Calculated properties

Pd₃Te₂(0001) slab (R32), 7.9 Å slab by DFT (r2SCAN) => calculated VBM–CBM gap 0.0 eV
HfAgGe₂ (P4/nmm) by GAM => calculated VBM–CBM gap 0.0 eV